Calculated properties

A Si atom (bonded to 1 O at 1.61 Å and 3 N at 1.67 to 1.77 Å; bonded to the added O; 1.7 Å into the amorphous Si3N4 from the interface) at an N dangling bond (backed by two Si) with O in place of the N (charge 0; 0.6 Å into the amorphous Si3N4 from the interface) in a stack of Si3N4/Si(001) was studied in PBEsol ΔSCF on HSE06 geometries (remark: atoms' shifts narrowly missed their lab check; one small model of the interface; the frozen core made Si's shifts 12% too large in test molecules), where its ΔEB(Si 2p) relative to the same atom in the defect-free system equals 0.35 eV, its initial-state part of the defect-induced Si 2p BE shift (same atom, with vs. without the defect) equals 0.26 eV and its contribution of final-state screening to the silicon 2p XPS shift compared with the same atom without the defect equals 0.09 eV.

Within r²SCAN ΔSCF on HSE06 geometries, a Si atom (bonded to 3 N at 1.76 to 1.82 Å and 1 Si at 2.38 Å; 1.6 Å from the defect's centre; 6.0 Å into the amorphous Si3N4 from the interface) at an N vacancy (charge -1; 4.6 Å into the amorphous Si3N4 from the interface) in a stack of Si3N4 with an overlayer of SiO2 (remark: atoms' shifts narrowly missed their lab check; one small model of the interface; the frozen core made Si's shifts 12% too large in test molecules) is found to have a Si 2p BE shift (reference: mean peak position inside the amorphous Si3N4, defect absent) of -1.17 eV.